r²SCAN predicts that S as a dilute alloying solute in ε-FeSi-type NiSi has an E_sol(S) of 1.64 eV, a ΔH_sol(S) at saturation of 2.70 eV and a relaxation volume of the S solute of 5.3 Å3.